First-principles data

1. cubic antiperovskite Sr$_{3}$BiN, temperature: 900, bands: hse06: Boltzmann transport with scattering in proportion to the density of states (r²SCAN's bands fitted to HSE06's, with spin-orbit coupling) Seebeck coefficient S at 900 K and zero doping for a scattering rate proportional to the density of states 220 μV/K